Computed values

baddeleyite (ZrO2), C_{i}, charge +3, spin 1/2, about C1 symmetry, nucleus: Zr with 7 O at 2.03 to 2.25 Å and 1 C at 2.65 Å, 2.65 Å from the atom with the most spin by DD-PBE0 on HSE06 geometries (remark: this charge is never the stable one; the isotropic part lacks core polarization) => Zr-91 spin-dipolar hyperfine constant A_dip (A∥ = A_iso + 2A_dip) 0.72 MHz